Calculated properties

[DFT (r2SCAN)] amorphous ternary oxide containing indium and gallium in a mole ratio of 2 to 1, In atom (bonded to 5 O; to 6 O without the defect; 2.60 Å from the defect) at an O vacancy holding one H (charge -1; as H on metal; the missing O was bonded to 2 In and 1 Ga; nearest metals Ga at 1.5 Å, In at 2.0 Å, In at 2.6 Å, In at 3.2 Å and Ga at 3.2 Å) (remark: such values missed their lab check, which had only other elements; a learned potential made the glass; it may ionize in a larger cell; metals trap two of the electrons, and in HSE06 such forms are almost never as stable as charge +1; the sign means little, as η is near 1): C_Q(¹¹⁵In) = -176 MHz, EFG tensor asymmetry = 0.98
[HSE06 on r²SCAN geometries] amorphous ternary oxide containing indium and gallium in a mole ratio of 1 to 5, In atom (bonded to 5 O; 3.42 Å from the defect) at interstitial H (charge -1; as H on metal; nearest metals Ga at 1.5 Å, Ga at 2.3 Å, Ga at 2.9 Å, Ga at 3.3 Å and In at 3.4 Å) (remark: such values missed their lab check, which had only other elements; a learned potential made the glass; usually not the lowest form at this charge): C_Q(¹¹⁵In) = 274 MHz
[LAK on r²SCAN geometries] amorphous InGaZnO4 (cooled at 3 K/ps), In atom (bonded to 6 O; to 5 O without the defect; 2.85 Å from the defect) at interstitial H (charge -1; as a hydroxyl; nearest metals Ga at 2.4 Å, Zn at 2.4 Å, In at 2.5 Å, In at 2.8 Å and Ga at 3.3 Å) (remark: such values missed their lab check, which had only other elements; a learned potential made the glass; it may ionize in a larger cell; metals trap two of the electrons, and in HSE06 such forms are almost never as stable as charge +1; includes a lasting rearrangement of the glass): C_Q(¹¹⁵In) = -189 MHz
[LAK on r²SCAN geometries] amorphous ternary oxide containing indium and gallium in a mole ratio of 1 to 1, In atom (bonded to 5 O; 2.80 Å from the defect) at interstitial H (charge +1; as a hydroxyl; nearest metals Ga at 2.4 Å, Ga at 2.7 Å, In at 2.8 Å, In at 2.8 Å and In at 2.8 Å) (remark: such values missed their lab check, which had only other elements; a learned potential made the glass; the sign means little, as η is near 1): C_Q(¹¹⁵In) = -230 MHz
[DFT (r2SCAN)] amorphous ternary oxide containing indium and gallium in a mole ratio of 1 to 2, In atom (bonded to 5 O; 2.55 Å from the defect) at an O vacancy holding one H (charge +1; as H on metal; the missing O was bonded to 3 Ga; nearest metals Ga at 1.6 Å, Ga at 2.8 Å, Ga at 2.9 Å, In at 3.1 Å and Ga at 3.5 Å) (remark: such values missed their lab check, which had only other elements; a learned potential made the glass): C_Q(¹¹⁵In) = 334 MHz, EFG tensor asymmetry = 0.43
[DFT (r2SCAN)] amorphous 4:1:1 indium-gallium-zinc oxide, In atom (bonded to 6 O; 3.98 Å from the defect) at interstitial H (charge -1; as H on metal; nearest metals Ga at 1.6 Å, Zn at 1.8 Å, In at 2.5 Å, Zn at 2.7 Å and Ga at 3.1 Å) (remark: such values missed their lab check, which had only other elements; a learned potential made the glass; usually not the lowest form at this charge; includes a lasting rearrangement of the glass): C_Q(¹¹⁵In) = 165 MHz, EFG tensor asymmetry = 0.49
[LAK on r²SCAN geometries] amorphous 3:1:1 indium-gallium-zinc oxide, In atom (neighbours O at 2.01, 2.14, 2.15 and 2.28 Å; H at 1.75 Å; nearest metal Ga at 2.97 Å; 1.75 Å from the defect) at an O vacancy with one H 2.7 Å away (charge -1; as H on metal; the missing O was bonded to 4 In; the metals nearest to the vacant site are In at 1.9 Å, In at 2.3 Å, In at 2.6 Å, In at 2.7 Å and In at 2.8 Å) (remark: such values missed their lab check, which had only other elements; a learned potential made the glass; it may ionize in a larger cell; metals trap two of the electrons, and in HSE06 such forms are almost never as stable as charge +1): C_Q(¹¹⁵In) = -359 MHz, EFG tensor asymmetry = 0.16
[DFT (r2SCAN)] amorphous ternary oxide containing indium and zinc in a mole ratio of 2 to 1, In atom (bonded to 6 O; to 4 O without the defect; 3.95 Å from the defect) at an O vacancy (charge 0; the missing O was bonded to 3 In; nearest metals In at 1.7 Å, In at 2.1 Å, In at 3.4 Å, In at 3.6 Å and In at 3.8 Å) (remark: such values missed their lab check, which had only other elements; a learned potential made the glass; it may ionize in a larger cell): C_Q(¹¹⁵In) = 254 MHz, EFG tensor asymmetry = 0.16
[LAK on r²SCAN geometries] amorphous In-Zn oxide (In:Zn = 5:1), In atom (bonded to 6 O; 2.84 Å from the defect) at an O vacancy holding two H (charge +2; as one H on metal and a hydroxyl; the missing O was bonded to 3 In; nearest metals In at 1.9 Å, In at 2.2 Å, In at 2.7 Å, In at 3.1 Å and In at 3.3 Å) (remark: such values missed their lab check, which had only other elements; a learned potential made the glass): C_Q(¹¹⁵In) = 202 MHz
[r²SCAN with semicore states] amorphous In-Ga-Zn oxide (In:Ga:Zn = 3:2:1), In atom (bonded to 5 O at 2.08 to 2.25 Å), defect-free, quenched sample 7 (remark: such values missed their lab check, which had only other elements; a learned potential made the glass): C_Q(¹¹⁵In) = 238 MHz
[LAK on r²SCAN geometries] amorphous In2O3, In atom (bonded to 4 O at 2.06 to 2.14 Å), defect-free, quenched sample 6 (remark: such values missed their lab check, which had only other elements; a learned potential made the glass): C_Q(¹¹⁵In) = 232 MHz
[HSE06 on r²SCAN geometries] amorphous In-Ga-Zn oxide (In:Ga:Zn = 1:4:1), In atom (bonded to 6 O; 3.61 Å from the defect) at an O vacancy with one H 3.1 Å away (charge -1; as H on metal; the missing O was bonded to 3 Ga; the metals nearest to the vacant site are Ga at 1.6 Å, Ga at 2.3 Å, Ga at 2.6 Å, Ga at 3.0 Å and Zn at 3.2 Å) (remark: such values missed their lab check, which had only other elements; a learned potential made the glass; it may ionize in a larger cell; metals trap two of the electrons, and in HSE06 such forms are almost never as stable as charge +1; includes a lasting rearrangement of the glass; the sign means little, as η is near 1): C_Q(¹¹⁵In) = -141 MHz